Simulation summary

Formula; Space group; Case; Functional; Result
calcite-type iron borate(01-12) surface; -; terminated by a half layer of BO over O; r2SCAN+U; computed gap at face 2.05 eV
germanium nitride (Ge3N4); No. 159; neutral Ge monovacancy (VGe), Wyckoff 6c, x = 0.08, y = 0.51, z = 0, germanium-rich; DFT-r2SCAN; change of net moment 0.0 μB
CaCu2S2; No. 164; Li-on-Ca substitution (LiCa), at the allowed chemical potentials that minimize its formation energy; r2SCAN with HSE06 band edges; formation energy with Fermi level in mid gap -0.63 eV
BaZn3(BO3)2F2; P-3; (10-10) surface, ending in ZnF (out of ZnBF) over O, B (out of ZnBF) and O, from the bulk band edges; DFT-r2SCAN; electron affinity 3.32 eV